Computed values

Crystal  Space group  Method  Remark  Energy of mixing ΔE_mix (reference states: MgCdSnS3 and MgCdSnSe3, both in space group P3m1) [meV/atom]
MgCdSnSe2S  Cm, No. 8  LDA  doubtful: it includes the strain energy of another functional's geometry  5.213